[r²SCAN] amorphous mixed oxide of indium, gallium and zinc in the atomic proportions 2:3:1, O atom (bonded to 1 In and 2 Ga; 3.36 Å from the defect) at an O vacancy (charge +2; the missing O was bonded to 2 In and 2 Ga; nearest metals Ga at 2.2 Å, In at 2.4 Å, In at 2.5 Å, Ga at 3.0 Å and Ga at 3.3 Å) (remark: not checked against measurements; a learned potential made the glass; without the cell's charged background, about 0.2 eV higher per unit of positive charge; with the core hole its sign may differ): initial-state O 1s core-level binding energy shift relative to the O average in the defect-free film = -0.68 eV, initial-state chemical shift of the O 1s XPS binding energy from the same atom's defect-free value = -0.14 eV